DFT-r2SCAN predicts that La3Al5O12 garnet has a lattice thermal conductivity along the a axis at room temperature from the Boltzmann transport equation with r2SCAN of 7.52 W/m·K, a phonon thermal conductivity along b at room temperature from r²SCAN Boltzmann transport calculations of 7.52 W/m·K, a c-axis lattice thermal conductivity at room temperature from the Boltzmann transport equation with r2SCAN of 7.52 W/m·K, a MFP below which phonons contribute 50% of κ_lat at room temperature (r²SCAN, BTE) of 170.7 nm, an average lattice thermal conductivity κL at room temperature without isotope scattering (Boltzmann transport equation, r2SCAN) of 7.80 W/m·K and a 4ph scattering rate Γ_4ph normalised by the total rate for heat-carrying modes at room temperature (BTE with r2SCAN force constants) of 5.6 %.
r2SCAN+rVV10 gives K3GaF6 (Fm-3m, No. 225) a density of 3.10 g/cm^3, an energy above the lowest-energy combination of other phases of 28 meV atom⁻¹ and a crystal binding energy relative to isolated atoms of 4.18 eV per atom.
r2SCAN, from the optical spectrum predicts that Ca3ZnAl (Cmcm, No. 63) has an ωp,intra of 2.97 eV.
DFT-r2SCAN gives the (101) surface of Bi24O33(AsO4)2 (P222) a surface formation energy of 0.60 J m-2.